FePd3Ag (Cmcm, #63) by GGA-PBEsol → atomic volume 14.5 Å3/atom
Cs4PtO4 (C2/m, #12), -3% equibiaxial strain in (001) by BLYP → near-Fermi-level density of states (DOS, window half-width ≈ 0.2 eV) 1.241 states/eV per atom
Np2Rh2Al (P4/mbm, #127) by HSE → near-Fermi-level density of states (DOS, window half-width ≈ 0.2 eV) 0.522 states/eV per atom, spin polarization around the Fermi energy 16.62 %, largest on-site spin moment 3.432 μB
CdZnTe2 (Pna2_1, #33) by BLYP+D3(BJ) → hole conductivity effective mass (directional harmonic mean) 0.194 m_e
ZrOs2Sn (Fm-3m) by PET-OMat-S (machine-learned potential) (remark: without LO-TO splitting) → ω_max(Γ) 195 cm-1
Sb2AsS2 (C2/m, #12), +0.75% equibiaxial strain in (001) by HSE06+D3 → calculated E_g (direct) 0.788 eV, strain energy E_s 0.571 meV atom⁻¹, average in-plane stress (tensile positive) 0.552 GPa
SrCu (Pm-3m, #221) by PET-OMAD-S (machine-learned potential) → heat of formation 0.10 eV atom⁻¹
Ti4RhCu (Cmmm, #65), same cell size and shape as Hf4RhCu by GGA-PBEsol → near-Fermi-level density of states (DOS, window half-width ≈ 0.2 eV) 0.770 states/eV per atom